First-principles data

Q: What does RPBE//rev-vdW-DF2 give for the CH<sub>3</sub>C(C)C(CH<sub>3</sub>)CO + O → CH<sub>2</sub>C(C)C(CH<sub>3</sub>)CO + OH reaction with all species adsorbed on Ru(10-15)?
A: The activation barrier from the separately adsorbed reactants is 1.23 eV.

Q: What does rev-vdW-DF2 give for H transfer from HCOOH* to Me-amd* to form HMe-amd* and HCOO* on Rh(111) (HMe-amd: N,N'-dimethylacetamidine, Me-amd: N,N'-dimethylacetamidinate) (remark: this method missed its lab check)?
A: The activation barrier from the separately adsorbed reactants is 0.29 eV.

Task: estimate the RPBE//rev-vdW-DF2 result for the reaction Mo(CO)6* + O* → Mo(CO)5* + CO2* on Mo(110) precovered with 4.6 O per nm² (supercell area of 1.75 nm²) (remark: the barrier may be too high, as the path starts above the reactants' lowest state).
Answer: activation barrier from the separately adsorbed reactants 2.08 eV